Computed values

[at 0 K, r²SCAN] Bi₂GeO₅ (space group Cmc2₁, no. 36): largest clamped electro-optic coefficient = 9.96 pm/V, maximum clamped electro-optic figure of merit n³r = 109.4 pm/V, largest clamped electro-optic figure of merit n³r/ε with ε along the field = 2.90 pm/V
[r²SCAN] Ga₂LiPt (space group Fm3̄m, no. 225): crystallographic density D_x = 9.98 g/cc, energy relative to competing phases = 14 meV atom⁻¹, E_coh per atom = 3.89 eV atom⁻¹, electronic DOS g(E_F) = 0.21 per eV per atom
[r²SCAN, from the optical spectrum] AlLi₈N (space group P3m1, no. 156), wavelength: 800, thickness: 10: Drude plasma energy ħω_p = 5.07 eV
[r²SCAN] AlMnOs₂ (space group Fm3̄m, no. 225): volume = 13 Å³ per atom